Simulation summary

We ran DFT (r2SCAN) on W at the Σ3 (112)[1-10] symmetric tilt grain boundary in bcc Mo (substituting on the most compressed Mo site, one solute atom per 0.73 nm²) (remark: this method missed its lab check) and found that its segregation energy from a substitutional site in bulk Mo (negative if bound) is 0.02 eV.